Computed values

| formula | space group | functional | result |
|---|---|---|---|
| Sc6Ni7Zn16 | Fm-3m | r²SCAN | reflectance at a wavelength of 450 nm 54 %; reflectance at a wavelength of 550 nm 56 %; reflectance at a wavelength of 633 nm 55 %; reflectance at a wavelength of 650 nm 56 % |
| Ca2AuGe2Si | Fmmm | r²SCAN | λ_dip (reflectance) 720 nm; reflectivity at the dip wavelength 38 % |